Simulation summary

PBEsol predicts that HfMg₂SiO₆ [R3, no. 146] has an electron effective mass of 0.58 mₑ.

PBEsol gives Li₂AgF₃ [Immm, no. 71] (at 4.5 gigapascals) an electron effective mass of 0.69 mₑ.

PBEsol gives Ti₂SrBaO₆ [Amm2, no. 38] an electron effective mass of 0.62 mₑ.

PBE+D3(BJ) gives PtHfS₂Se₂ [P2/m, no. 10] (remark: doubtful) an electron effective mass of 0.43 mₑ.